DFT results

According to DFT-r2SCAN, Ti on Hf's site in a stack of monoclinic HfO2(010) between Mo(110) electrodes with 5.6 more O per nm² (10.5 Å from the electrode's outer plane at interface 2, in the monoclinic HfO2, at a site bonded to 7 O, 9.4×10¹³ per cm²) (remark: one site in one model) has a length of the Ti atom's shortest bond, to O of 1.940 Å.